Simulation summary

Within G0W0 from r2SCAN, α-Al₂SrO₄ is found to have a calculated excess of the least direct gap over the band gap by G0W0, before the exciton of 0.08 eV.
Within r2SCAN+rVV10, hexagonal Zn₂Ag₃Ba(101̄0) surface (space group #191) is found to have a surface energy of 0.91 J/m2.
NASICON-type CaZr₄P₆O₂₄(112̄0) surface was studied in HSE06, as a correction to r2SCAN+rVV10, where its ionisation energy by HSE06 equals 10.90 eV and its electron affinity by HSE06 equals 4.55 eV.
Within an estimate of Ce³⁺'s light (r2SCAN+U ΔSCF and a learned potential's force constants), monoclinic BaPO₃F (space group #14) is found to have an estimated Stokes shift of Ce³⁺ of 0.32 eV and an estimated width of each of Ce³⁺'s two emission bands at 300 K of 223 meV.
Within r²SCAN, Ca3MgSn2O8 (space group C2/c) is found to have a bulk modulus of 116 GPa.
Within TASK, spinel Rh₂ZnO₄ is found to have a calculated excess of the least direct gap over the band gap in TASK of 0.00 eV.
The (0001) surface of InSiS3 (space group P-31m) was studied in r²SCAN, where its surface energy equals 0.03 J/m2.
Within rev-vdW-DF2, the (20-21) surface of SbTe2 (space group P-3m1) is found to have a work function of 4.73 eV.
Within r2SCAN+rVV10, monoclinic RuO₄ (space group #15) is found to have a lattice energy of 63.0 kJ/mol.
Within r2SCANh, triclinic Zn₁₅HgSi₈O₃₂ (space group #1) is found to have a calculated band gap of 3.93 eV.
trigonal Ta₁₆TiBa₇O₄₈ (space group #162) was studied in r2SCANh (remark: the magnetic order is undecided), where its magnetic moment equals 0.03 μB/atom.
Within r2SCAN+rVV10, orthorhombic ZnCdMg₂S₄ (space group #31) is found to have a density of 3.31 g/cm³, an energy above competing phases of 32 meV/atom and a cohesive energy of 3.63 eV/atom.